Simulation summary

Compound & Space group & Case & Method & Independent-particle refractive index in the long-wavelength limit & Long-wavelength birefringence in the independent-particle approximation & experiment \\
\hline
LaAgCdP2 & P3m1 & gap: HSE06, wavelength: 589, thickness: 500 & r2SCAN with independent particles and HSE06's gap, at long wavelengths & 3.56 & 0.043 & - \\
Rb2GeF6 & P-3m1 & gap: own, wavelength: 589, thickness: 500 & r2SCAN with independent particles and r2SCAN's gap, at long wavelengths & 1.47 & 0.011 & Rb2GeF6 (phase not stated): refractive index = 1.3961 (at 589 nm, middle principal value) \\